Calculated properties

HISS run on Hg4MgSeTe4(100) surface [Imm2, orthorhombic], 9.1 Å slab finished: EA = 4.0 eV
HISS run on CrO4Sn(100) surface [I-4m2, tetragonal], 3.8 Å slab (remark: doubtful: this k-mesh is coarse for a metal) finished: EA = 5.5 eV
DFT (LDA) run on Al2As3In3P2(100) surface [Imm2, orthorhombic], 8.2 Å slab finished: EA = 4.1 eV
DFT-HSE06 run on NiGeO3 [R-3], (11-20) surface, 4.9 Å film finished: EA = 4.7 eV